ordered AuScSe0.5S1.5 [Cm, #8] by r2SCAN → mean electron mass 1.00 electron masses
ZnCd5S4Te2 [Cm, #8] by rev-vdW-DF2 (remark: doubtful: the gap is so narrow that the bands may be inverted) → mean electron mass 0.07 electron masses